Computed values

We ran r²SCAN+rVV10 on the reaction Nb-O + H2 → Nb-H + H-O of one molecule with one Nb-O bond in amorphous-phase Nb₂O₅ (for one 2 Å bond taken as typical, leaving O linking 2 Nb at 163°, attacked Nb 6-fold coordinated by O, before uptake of the gas molecule) (remark: a learned potential made the glass) and found that its Bader charge of the attacked Nb is 2.87 e and its Bader charge of the leaving O is -1.13 e.